Calculated properties

Within HSE06, the O_{i}-Mg_{Si} complex in 4H-silicon carbide (lowest-energy configuration for each charge state) (remark: not checked against measurements) is found to have a defect level E(0/-1) − Ev, hydrostatic strain with ΔV/V₀ = -1.5% of 0.932 eV, a defect level E(0/-1) − Ev, hydrostatic strain with ΔV/V₀ = +1.5% of 0.897 eV, a Fermi level above EV at which the stable charge state changes between 0 and -1, with -2% biaxial strain in the (001) plane of 0.849 eV, a Fermi level above EV at which the stable charge state changes between 0 and -1, with +2% biaxial strain in the (001) plane of 0.789 eV, an ε(0/-1) − E_VBM for the lowest-energy orientation under [100] uniaxial stress at -1% strain of 0.830 eV and an ε(0/-1) − E_VBM for the lowest-energy orientation under [100] uniaxial stress at +1% strain of 0.864 eV.
Within HISS, C_O with added H near the a-SiO2/a-InGaZnO4 interface (4.0 Å into the a-InGaZnO4 from interface 1) (remark: one site in one model; shallow levels aren't counted; the passivant doesn't stay bonded at the defect; includes a wider rearrangement of the stack; its depth differs with its charge) is found to have a most stable defect charge state with the Fermi energy at the amorphous InGaZnO4 valence-band edge of 7 e and a stable charge q with the Fermi energy at the amorphous InGaZnO4 conduction-band edge of 5 e.
the gas-phase dissociative ionization e⁻ + Hf(NHtBu)(OMe)3 → Hf(OMe)3 + NHtBu⁺ (rearranged) + 2 e⁻ was studied in ωB97M-V//ωB97X-D3(BJ) (remark: not checked against measurements), where its reaction threshold energy from thermochemistry at 0 K equals 9.26 eV.
Within optB88-vdW//rev-vdW-DF2, the reaction Ru(PhEt)(chd)* → Ru(chd)* + PhEt* on Ru(10-15) precovered with 5.9 CO per nm² (1.69 nm² cell, PhEt: ethylbenzene, chd: 1,3-cyclohexadiene) (remark: the same calculation in rev-vdW-DF2 missed its lab check on clean surfaces' barriers; a bond is so stretched that an adsorbate may be little more than its pieces; an adsorbate's ring lies on the surface, and has nearly left its metal) is found to have a barrier height from the adsorbed reactant to the transition state of 0.03 eV.
Within RPBE//rev-vdW-DF2, SiH4 adsorbed on Si-terminated CoSi2(111) precovered with 2.7 Me-amd per nm² (1.49 nm² cell, Me-amd: N,N'-dimethylacetamidinate) (remark: the same calculation in rev-vdW-DF2 missed its lab check on clean surfaces; the layer rearranges into a lower form than its reference; the layer has a lower arrangement that the search missed; the clean surface's cell may differ in width) is found to have an adsorption energy relative to that on the clean surface (positive = destabilized) of 0.25 eV.
Within r2SCAN+rVV10, the etch step (*Ge)GeCl3 + Cl(g) → *Ge• + GeCl4(g) (Cl• breaking the last Ge-Ge back bond; once the site has reacted with 2 HCl) on (111) surface of germanium with one H atop every top-layer Ge atom (surface area of 1.25 nm² per cell) (remark: this method missed its lab check on barriers; a barrierless path may exist; semilocal DFT tends to lower or remove radicals' barriers; without the halogen atom's spin-orbit coupling) is found to have a saddle-point energy relative to the separated reactants of -0.13 eV.
Within r2SCAN, GaAlAs2 (P-4m2) with a substitutional Se concentration of 3.4×10²⁰/cm³ (1.56% of As lattice sites) (non-SOC calculation, ordered alloy host at its undoped r2SCAN lattice constants, periodic neutral impurity array) (remark: the same calculation in HSE06 missed its lab check) is found to have a m*_opt ∥ c (undoped host, rigid bands, same n) of 0.337 m0 and a basal-plane (⊥ c) electron conductivity mass of the pristine host under equivalent rigid-band n-type doping of 0.254 m0.
Within optB86b-vdW, a bilayer of GaSe-type GaInTe2 (Te-Ga-In-Te from the bottom) in AbbA CbbC stacking (stacking listed bottom to top, anions in uppercase) (remark: not checked against measurements) is found to have an electrostatic potential of the top vacuum region relative to the bottom one of -208.6 mV, an interlayer shear mode (SM) frequency for rigid layers of 13.8 1/cm and a layer-breathing phonon frequency with the layers treated as rigid of 20.0 1/cm.